Computed values

Formula & System & Theory & Remark & Length of the shortest adsorbate-to-surface N-Ta bond [Å] & Length of the shortest adsorbate-to-surface Zr-N bond [Å] & Maximum change in Zr–N bond length upon adsorption [Å] & Maximum change in Zr–C bond length upon adsorption [Å] & Maximum change in C–N bond length upon adsorption [Å] \\
\hline
ZrCp(NMe2)3 adsorbed on bare cubic TaN(100), distorted & coverage 0.65 per nm², intact & r2SCAN+rVV10 & the thin slab distorts; the surface is metastable, as it has a lower form & 2.30 & 2.11 & 0.336 & 0.128 & 0.028 \\